Calculations on a SnP2S6(0001) slab [R3] (terminated by 3 S over P, from the bulk band edges) with r2SCAN+rVV10 yield a valence band maximum below the vacuum level of 6.5 eV.
Calculations on the (010) surface of Cu2CdGeSe3S [Cm] (ending in CuSe over CdGeSeS) with r2SCAN yield a surface energy per unit area of 0.5 J/m^2.
With r2SCAN with HSE06 band edges, we obtain for a Vac_Ga center in ordered In0.25Ga0.75N [Cm] (site 2a at 0.75 0 0.09) (remark: further charges may be stable) a (3+/2+) CTL above the VBM of 0.24 eV, a (3+/2+) CTL below the CBM of 1.94 eV, a (2+/+) CTL above the VBM of 0.61 eV, a (2+/+) CTL below the CBM of 1.57 eV, a (+/−) CTL above the VBM of 1.15 eV and a (+/−) CTL below the CBM of 1.03 eV.
With r2SCAN, we obtain for the (101) surface of Cu3AlSe4 [I-42m] (ending in half a plane of Cu over Se, Cu, Se and Al) a work function of 5.8 eV.
Calculations on a P_i center in chalcopyrite MgSiP2 (in the growth that favours it most) with r2SCAN with HSE06 band edges yield a formation energy at the VBM for charge state +3 of 1.27 eV, a formation energy at the VBM for charge state +2 of 1.68 eV, a formation energy at the VBM for charge state +1 of 1.54 eV, a formation energy at the VBM for charge state 0 of 2.56 eV and a formation energy at the VBM for charge state -1 of 3.87 eV.
Calculations on an Al_i center in Al4SnSe7 [Pc] (in the growth that favours it most) with r2SCAN+rVV10 with HSE06 band edges (remark: further charges may be stable) yield an E_form (E_F at midgap) of 1.67 eV.
With HSE06, we obtain for a Vac_Mg center in double perovskite La2MgTiO6 a (2+/2−) CTL above the VBM of 1.12 eV and a (2+/2−) CTL below the CBM of 3.82 eV.
With r2SCAN, we obtain for B and Fe on each other's sites in FeB4 [Pnnm] (charge: 0) an energy cost of swapping two nearby atoms of 3.16 eV.
With r2SCAN, we obtain for the (001) surface of Ba3Nb2O2(PO4)4 [P-1] (ending in O over BaO, from the bulk band edges) a valence band maximum below the vacuum level of 6.6 eV.
Calculations on a Vac_F center in Sc(TeO3)F [Pnna] with r2SCAN with HSE06 band edges (remark: further charges may be stable) yield a (+/−) CTL above the VBM of 3.24 eV and a (+/−) CTL below the CBM of 1.35 eV.
With r2SCAN, we obtain for HfZrAu [I4mm] a nearest-neighbour Hf–Au distance of 2.91 angstrom and a nearest-neighbour Zr–Au distance of 3.05 angstrom.
With r2SCAN, we obtain for a SrAs2O6(10-10) slab [P63/mcm] (terminated by 2 O over As) an occupied surface-state energy referenced to the valence band top of 0.60 eV and a mean of the two principal surface stresses (tension positive) of 1.5 N/m.
Calculations on a RbYO2(10-14) slab [R-3m] (terminated by O over RbY, from the bulk band edges) with r2SCAN yield a valence band maximum below the vacuum level of 4.0 eV.
Calculations on the (10-11) surface of α-Mg3Bi2 [P-3m1] (ending in Mg over Bi, from the bulk band edges) with HSE06 yield a valence band maximum below the vacuum level of 3.6 eV.
With r2SCAN, we obtain for a Heusler Fe2TiGa(111) slab (terminated by Ti over Fe and, on the other side, terminated by Fe over Ga) an averaged surface energy E_surf of 1.91 J/m^2 and a mean tensile surface stress averaged over in-plane directions of 1.3 N/m.
With RPA+ on r2SCAN's orbitals, we obtain for fluorine interstitial migration in bulk 2H-WSe2 (charge state -1) (remark: r2SCAN's barrier changed by -0.10 eV from the smaller supercell to the larger, so it may not be converged in the cell's size; this method missed its lab check) an energy barrier for diffusion within the (0 0 1) plane of 1.36 eV.
With r2SCAN with HSE06 band edges, we obtain for a Vac_Ba center in BaHfN2 [P4/nmm] (in the growth that favours it most) (remark: further charges may be stable) an E_form (E_F at midgap) of 2.87 eV.
With r2SCAN+rVV10 with HSE06 band edges, we obtain for a F_Se center in CdAlAsSe [R3m] a zero-phonon transition energy for hole capture by the q = -1 defect of 1.03 eV, a relaxation energy for hole capture in charge state -1 of 0.35 eV, an average phonon energy ⟨ħω⟩ for hole trapping at a defect of charge -1 of 21 meV, a lower bound on the HR factor for hole capture at charge -1 of 16.3, a ΔE_b (classical, nonradiative hole capture, q = -1) of 0.34 eV and an emission peak energy for radiative hole capture in charge state -1 of 0.69 eV.
With r2SCAN with HSE06 band edges, we obtain for Fe on Au's site in Au2O3 [Fdd2] (in equilibrium with the phases into which the crystal would decompose) a formation energy at the VBM for charge state +1 of 0.16 eV, a formation energy at the VBM for charge state 0 of 1.19 eV and a formation energy at the VBM for charge state -1 of 4.12 eV.
With r2SCAN with HSE06 band edges, we obtain for Hg vacancy in Cu2HgSiSe4 [Pmn21] (in the growth that favours it most) (remark: further charges may be stable) a formation energy at the VBM for charge state 0 of 1.77 eV, a formation energy at the VBM for charge state -1 of 1.81 eV and a formation energy at the VBM for charge state -2 of 1.96 eV.
Calculations on the Vac_Mg-H_i complex in MgO with r2SCAN yield a metastable (2−/3−) CTL above the VBM of 5.29 eV.
Calculations on a N_i center in AlN with HSE06 yield a (3+/2+) CTL above the VBM of 0.10 eV, a (3+/2+) CTL below the CBM of 5.50 eV, a (2+/+) CTL above the VBM of 0.52 eV, a (2+/+) CTL below the CBM of 5.08 eV, a (+/0) CTL above the VBM of 2.23 eV and a (+/0) CTL below the CBM of 3.37 eV.
Calculations on a Te4O9(0001) slab [R-3] (terminated by 3 O over 3 Te, 3 O and 3 O, from the bulk band edges) with r2SCAN+rVV10 yield a valence band maximum below the vacuum level of 6.9 eV.
Calculations on a vacancy of Cd next to interstitial H in zinc-blende CdTe [F-43m] with HSE06 yield a net magnetic moment of the defect with charge +1 of 0 Bohr magnetons and a net magnetic moment of the defect with charge -1 of 0 Bohr magnetons.